Simulation summary

At the r²SCAN ΔSCF on r²SCAN+rVV10 geometries level, a C atom (in C2H5Ga; bonded to 3 H and C) of reacted GaEt3 (split into C2H5Ga (on Ir and O), C2H5 (on O) and C2H5 (on Ir)) on Ir(111) slab with a p(2×2) array of O adatoms in threefold fcc positions (¼ monolayer) (coverage 0.98 per nm²) (remark: not checked against measurements; other products may be lower) shows a C 1s XPS chemical shift from C bound to 3 H and one C in gas-phase Ga(C2H5)3, with the work function of the surface before adsorption added of -0.58 eV, an initial-state part of the C 1s shift (relative to C bonded to 3 H and C in gaseous GaEt3, after adding the adsorbate-free surface's work function) of 1.24 eV and a final-state (screening) part of the C 1s shift (relative to C bonded to 3 H and C in gaseous GaEt3, after adding the adsorbate-free surface's work function) of -1.82 eV.
According to PBEsol on rescaled r²SCAN geometries, the F-N pair (F on Cu's site and interstitial N) in Cu in Fm-3m (108-site supercell) (remark: not checked against measurements) has an E$_b$ of the most stable configuration found (E$_b$ > 0 for attraction) of 0.281 eV.
According to RPBE-D3//r²SCAN+rVV10, In(NMe2)3 adsorbed on α-cristobalite SiO2(101) with 4.9 single silanols per nm² (coverage 0.61 per nm², reacted: InC6H20N3 (with H2 from the surface, on O)) (remark: the same calculation in r2SCAN+rVV10 missed its lab check; counts from the monomer, though the vapour can be largely dimers) has an energy of reactive adsorption from the gas phase, negative for exothermic adsorption of -3.35 eV.
According to ωB97M-V//ωB97X-D3(BJ), the gas-phase dissociative electron attachment e⁻ + Zn(OiPr)2 → Zn(OiPr) + OiPr⁻ (remark: not checked against measurements) has a thermodynamic threshold energy at 0 K of 1.92 eV.
At the DFT-r2SCAN level, the H–Al complex (H$_\text{i}$–Al$_\text{Ga}$) in ZnGaInO$_4$ in P2/m (Ga and Zn ordered in rows, charge +1, C1 but nearly Cs symmetry, local vibrational mode: the 4th highest of 4, a bend or wag of H across its bond to O) (remark: may lie within the host's longitudinal optical band) shows a fraction of the mode's kinetic energy localized on the defect's H atom of 0.59, a fraction of the mode's kinetic energy on one O atom 1.80 Å from the defect Al atom of 0.05, a fraction of the mode's kinetic energy on one O atom 0.97 Å from the defect H atom of 0.03 and a fraction of the mode's kinetic energy on a nearby O atom of 0.02.
According to DFT-r2SCAN, Gd–Ge co-doped polar o-phase ZrO$_2$ (Pca2_1) with Gd on 12.5% and Ge on 6.25% of cation sites, compensated by vacancies on 3.12% of O sites (stress-free, one quasi-random Zr26Gd4Ge2O62 cell) (remark: not checked against measurements; the polar phase is strongly distorted) has a B$_{VRH}$ of 177 GPa and a G$_H$ of 79 GPa.
According to LAK on r²SCAN geometries, an O atom (neighbours Zn at 1.99 Å (which has 4 O), In at 2.13 Å (4 O), In at 2.26 Å (6 O), In at 2.38 Å (5 O); 2.69 Å from the defect) at interstitial H (charge 0; as H on metal; nearest metals In at 1.9 Å, Ga at 2.5 Å, In at 3.0 Å, Zn at 3.2 Å and In at 3.3 Å) in amorphous 2:1:1 indium-gallium-zinc oxide (remark: a learned potential made the glass; the structure isn't a minimum in HSE06; this form is never the stable one in HSE06) has a ¹⁷O a$_{iso}$ of -26.1 MHz, a smallest-magnitude principal component of the oxygen-17 hyperfine interaction of -0.8 MHz, a ¹⁷O hyperfine coupling A$_{yy}$ (intermediate-magnitude principal value) of -0.9 MHz and a ¹⁷O hyperfine principal value (largest in magnitude) of -76.6 MHz.
According to rev-vdW-DF2, an ordered monolayer of the thiol C12H26S (R-SH → RS* + ½ H2, R = dodecyl) on pristine Au(111) (5.49 molecules per nm², 2 per cell) (remark: this kind of calculation missed its lab check; without the metal adatoms that real thiolates bind; such tilts were far too large; without the herringbone reconstruction) has an average tilt of the tails away from the perpendicular to the surface of 25 degrees.
According to ωB97M-V//r²SCAN+rVV10, the reaction ZrH3* + F* → Zr vacancy + ZrH3F(g) at a top Zr atom (originally bonded to already come out onto the surface, 6.4 Å from its site, and has 6 F) on fluorinated m-ZrO$_2$($\bar{1}$11), F areal density 18.0 × 10¹⁴ cm⁻² (in a rebuilt form of the surface, 1.33 nm² cell) (remark: not checked against measurements; includes a rearrangement of the surface; the surface has many rebuilt forms, and lower ones may exist; the surface is metastable, as it has a lower form) has a desorption energy (E$_{des}$) of the etch product of 3.62 eV.
At the scalar-relativistic MP2 level, an isolated pair of neutral Ca and Sr atoms (lowest electronic state found, relative to the separate atoms) (remark: not checked against measurements) shows a potential energy of interaction with the atoms 2.6 Å apart of 2.892 eV, a potential energy of interaction with the atoms 2.8 Å apart of 2.173 eV, a potential energy of interaction with the atoms 3 Å apart of 1.380 eV, a potential energy of interaction with the atoms 3.25 Å apart of 0.713 eV, a potential energy of interaction with the atoms 3.5 Å apart of 0.311 eV and a potential energy of interaction with the atoms 3.75 Å apart of 0.084 eV.
At the DFT-r2SCAN level, W in Im$\bar{3}$m (under a constant hydrostatic pressure of 4 GPa, in tension along [111], other stresses relaxed, stress and strain counted from the hydrostatic state) shows a true stress at 30% tensile strain of 43.3 GPa.
According to harmonic transition-state theory on r²SCAN+rVV10//rev-vdW-DF2, the surface reaction CH$_3$CCH$_3$_ads → CH$_3$CCH$_2$_ads + H_ads on C54-type TiSi$_2$(131) terminated by both Si and Ti atoms (axis convention a < b < c) (remark: the same calculation in rev-vdW-DF2 missed its lab check on barriers) has a log10(k$_f$/s⁻¹) at 200 °C of 7.2, a log10(k$_f$/s⁻¹) at 300 °C of 8.2, a log10(k$_f$/s⁻¹) at 400 °C of 9.0 and a log10 of the reverse rate constant in s⁻¹ at 300 °C, per site at unit coverages of 8.1.
According to DFT-r2SCAN, the interface between two C11b MoSi$_2$(110) slabs with an interlayer of 7.1 O atoms per nm² (listed from the bottom up, close-packed rows parallel) (remark: this method missed its lab check; an idealized interface; it has moments that may be an artifact; a lower structure may exist) has a work of separation at the weakest cut of 2.17 J m-2.
At the DD-r²SCAN level, the H–C complex (H$_\text{i}$–C$_\text{O}$) in alpha-Al$_2$O$_3$ (in its lowest form at each charge) (remark: not checked against measurements) shows a (0/-1) acceptor level above the valence band of 4.87 eV, a pressure coefficient of ε(0/-1) − E$_V$ of 10 meV/GPa and a ∂(E$_{CBM}$ − ε(0/-1))/∂P of 40 meV/GPa.
According to transition-state theory on rev-vdW-DF2//r²SCAN+rVV10, the reaction SiMe2(NMe2)2 → C6H17N2Si* + H* (by C-H scission, on the surface's metal atoms; SiMe2(NMe2)2 = bis(dimethylamino)dimethylsilane) on bare TiN(100) (1.16 nm² cell, gas at 10 Pa) (remark: this method missed its lab check on sticking probabilities; assumes that the H is carried off; with estimated vibrations) has a log10 of the net turnover frequency in s⁻¹ at 150 °C, neglecting competing reactions of -10.4, a log10 of the net turnover frequency in s⁻¹ at 250 °C, neglecting competing reactions of -9.4, a log10 of the net turnover frequency in s⁻¹ at 350 °C, neglecting competing reactions of -8.8 and a log10 of the net turnover frequency in s⁻¹ at 450 °C, neglecting competing reactions of -8.3.
At the LAK on r²SCAN geometries level, Si (Fd-3m) substitutionally doped with 1.5×10²¹ cm⁻³ In (3.12 at.%) (periodic array of neutral dopants, at the undoped r2SCAN lattice, no spin-orbit coupling) (remark: not checked against measurements) shows an E$_{VBM}$ − E$_F$ of 0.329 eV and an E$_{CBM}$ − E$_F$ of 1.235 eV.